1. Al4PAsSb2 in R3m, shear strain of +3.6% between the [1-100] and [11-20] directions: CAM-B3LYP+SOC theoretical energy gap 3.5 eV
2. Ni2PdS4 (nickel palladium sulfide) in Cmmm: HSE06 theoretical energy gap 0.0 eV
3. Hf2AlSi2 (hafnium aluminum silicide) in Immm, +1.6% equibiaxial strain in (010), other strain components zero: HSE06 theoretical energy gap 0.0 eV
4. Ba6S5Te in C2/m: B1WC theoretical energy gap 2.7 eV
5. Li2HgI4 (lithium mercury iodide) in I-42m, P = 0.5 GPa: WC theoretical energy gap 2.0 eV
6. ZrSn3S8 (zirconium tin sulfide) in R-3m: sX-LDA theoretical energy gap 1.0 eV
7. TlInBi2S4 (thallium indium bismuth sulfide) in R-3m, superlattice period 1 + 1: r2SCAN theoretical energy gap 0.3 eV
8. AuPbSb (gold lead antimonide) in F-43m: SCAN+rVV10 theoretical energy gap 0.0 eV